cubic CaYPt<sub>2</sub>(110) surface in Fm-3m, 12.1 Å thick / HSEsol (remark: doubtful: it includes the strain energy of another functional's geometry) / surface energy 1.04 J/m^2
Ba2SrFeO6 in I4/m, (100) surface, 8.8 Å film / PBEsol / density of states N(E) averaged over approximately E<sub>F</sub> ± 0.2 eV 0.392 states/eV per atom / DOS spin polarization near E<sub>F</sub> -34.33 % / maximum spin magnetic moment on a single atom 2.281 μB
Nb2W4PtAl in Pm / PET-OMat-S (machine-learned potential) / volume per atom 16.4 A^3/atom
beta-GaS, Te dopant on a S site, 1 of 16 replaced / LDA / computed widest gap in the density of states around E<sub>F</sub> 1.378 eV / computed electronic gap between occupied and empty levels 1.378 eV; vs observed: undoped GaS (P63/mmc): band gap 2.5 eV
Cd5SSeTe3 in R3m, rhombohedral / PET-OMat-S (machine-learned potential) / lowest ω<sub>opt</sub>(Γ) (< 0 if imaginary) 21.25 cm-1
trigonal MgLaNi<sub>2</sub>As<sub>2</sub>(11-20) surface in P-3m1, 8.2 Å thick / PBEsol / work function φ 3.85 eV
cubic Ni<sub>6</sub>In<sub>2</sub>C in Fm-3m, neutral C vacancy defect, 36-atom cell, chemical potentials of the pure elements / r2SCAN+rVV10 / energy of formation 0.54 eV
cubic TiCu<sub>2</sub>Al in Fm-3m, Ta dopant on a Cu site, 1 of 16 replaced / rev-vdW-DF2 / density of states N(E) averaged over approximately E<sub>F</sub> ± 0.4 eV 0.505 states/eV per atom
Nb2AlC MAX phase in P63/mmc, Au substituting for Al, 1 in 8 / rev-vdW-DF2 / density of states N(E) averaged over approximately E<sub>F</sub> ± 0.4 eV 0.416 states/eV per atom
orthorhombic CrRu<sub>3</sub> in Pmmn / HSE06 / computed energy gap 0.00 eV
tetragonal LaMnSi(100) surface in P4/nmm, 4.0 Å thick / PBEsol / density of states N(E) averaged over approximately E<sub>F</sub> ± 0.2 eV 0.670 states/eV per atom / DOS spin polarization near E<sub>F</sub> -39.70 % / maximum spin magnetic moment on a single atom 1.972 μB
tetragonal Co<sub>6</sub>AlSi in P4/mmm / PBEsol / density of states N(E) averaged over approximately E<sub>F</sub> ± 0.4 eV 1.251 states/eV per atom / DOS spin polarization near E<sub>F</sub> -49.90 % / maximum spin magnetic moment on a single atom 1.552 μB
tetragonal Rh<sub>3</sub>BSn(100) surface in I4/mcm, 5.7 Å thick / PBEsol / surface energy 1.88 J/m^2
orthorhombic YbAgSe<sub>2</sub> in P2<sub>1</sub>2<sub>1</sub>2<sub>1</sub>, Pb dopant on an Ag site, 1 of 8 replaced / SCAN+rVV10 (remark: doubtful) / density of states N(E) averaged over approximately E<sub>F</sub> ± 0.4 eV 0.245 states/eV per atom
Al7NAs6 in R3, neutral Al vacancy (site 3 of 3), 42-atom cell / r²SCAN (remark: doubtful: the moment doesn't fit the electron count, so bands are partly filled on this k-mesh) / net μ<sub>spin</sub> per cell 1.5 μB / maximum spin magnetic moment on a single atom 0.292 μB
NiAs-type BaO in P6<sub>3</sub>/mmc, W dopant on a Ba site, 1 of 18 replaced / DD-r2SCANH (remark: doubtful) / net μ<sub>spin</sub> per cell 4 μB
hexagonal SrAl<sub>2</sub>As<sub>2</sub>(11-20) surface in P6<sub>3</sub>/mmc, 4.0 Å thick / vdW-DF2 / electron affinity χ 3.05 eV
rhombohedral Ti<sub>3</sub>AgS<sub>6</sub> in R-3 / PBEsol / density of states N(E) averaged over approximately E<sub>F</sub> ± 0.2 eV 0.377 states/eV per atom
MgY4AuZn2 in R-3m / PBEsol / density of states N(E) averaged over approximately E<sub>F</sub> ± 0.4 eV 0.837 states/eV per atom
triclinic Ga<sub>5</sub>AlPSb<sub>5</sub> in P1, As dopant on a Sb site (site 5 of 5), 1 of 10 replaced / MS1 / computed electronic gap between occupied and empty levels 0.022 eV
chalcopyrite CuAlSe<sub>2</sub>, Na dopant on a Cu site, 1 of 8 replaced / DD-RSH-CAM / computed widest gap in the density of states around E<sub>F</sub> 2.948 eV / computed electronic gap between occupied and empty levels 2.948 eV; vs observed: undoped CuAlSe2 (chalcopyrite, I-42d): band gap 2.67 eV (298 K)
orthorhombic MgZn<sub>2</sub>S<sub>3</sub> in Cmc2<sub>1</sub> / PBEsol / volume per atom 20.3 A^3/atom
trigonal TiSn<sub>3</sub>S<sub>6</sub>Se<sub>2</sub> in P-3m1 / DD-RSH-CAM / computed widest gap in the density of states around E<sub>F</sub> 1.379 eV / computed electronic gap between occupied and empty levels 1.379 eV
Zn4SSe2Te in R3m, (11-20) surface, 6.0 Å film / MACE-MPA-0 (machine-learned potential) / surface energy 0.27 J/m^2
orthorhombic Ca<sub>2</sub>CuO<sub>3</sub> in Immm, H dopant on an O site (next to 1 Cu), 16.7% H-doped / r²SCAN / unit-cell parameter a 3.222 Å / b lattice parameter 3.763 Å / c-axis lattice parameter 12.42 Å / average nearest-neighbor distance at the doped site 2.121 Å / per-atom volume change ΔV/V<sub>0</sub> 1.282 %
orthorhombic Pd<sub>3</sub>Cu<sub>3</sub>Au<sub>2</sub> in Cmmm / PET-OMAD-S (machine-learned potential) / Debye temperature Θ<sub>D</sub> from the average sound velocity 267.2 K
RhCo2Ni3Al6 in Amm2, neutral Co-on-Al antisite (next to 6 Al, 4 Co, 2 Ni and 2 Rh), 24-atom cell, from the pure elements / r²SCAN (remark: doubtful: the cells may be in different spin or electronic states, so their differences needn't come from the stated change) / energy of formation 1.33 eV
rhombohedral Mg<sub>2</sub>InN(11-20) surface in R-3m, 8.0 Å thick / optB88-vdW / computed energy gap 0.00 eV
RbCo3O6, (010) film, about 13 Å thick (on the ordered crystal's own axes), with Rh for the outermost Co / PBEsol / net magnetization 0.20 μB/atom
wurtzite-stannite Cu<sub>2</sub>ZnSiS<sub>4</sub>, Ga dopant on a Si site, 1 of 4 replaced / BEEF-vdW / computed widest gap in the density of states around E<sub>F</sub> 1.556 eV / computed electronic gap between occupied and empty levels 0.000 eV; vs observed: undoped Cu2ZnSiS4 (orthorhombic, wurtzite-derived, Pmn21): band gap 2.94 eV
ScGaAl8N10 in Cm / HSE06 / mass density 3.599 g cm⁻³ / mean NN distance 1.898 Å / unit-cell parameter a 5.416 Å / b lattice parameter 15.72 Å / c-axis lattice parameter 5.414 Å / ∠(a, c) of the conventional cell 109.6 °
monoclinic Nb<sub>2</sub>NiSi<sub>2</sub> in C2/m / r²SCAN / unit-cell parameter a 8.541 Å / b lattice parameter 5.038 Å / c-axis lattice parameter 3.627 Å / mass density 7.066 g cm⁻³ / mean NN distance 2.415 Å / Nb–neighbour distance averaged over the 15 closest atoms 2.913 Å